- ordered Na1.5Li0.5CO3 in P-6m2: mTASK (remark: doubtful) average electron effective mass 2.44 mₑ
- Sc3GaO in P63/mmc: DFT (PBEsol) volume 16.1 A^3/atom
- H2InAsO5 in P-1: DFT (r2SCAN) a-axis length 5.524 angstrom, length of lattice vector b 5.707 angstrom, lattice parameter c 6.716 angstrom
- AgTaCl6 in R-3, Ni(Ag), 1 of 4 replaced: WC net magnetic moment of the simulation cell (spin only) 1 Bohr magnetons, maximum local spin moment 1.211 Bohr magnetons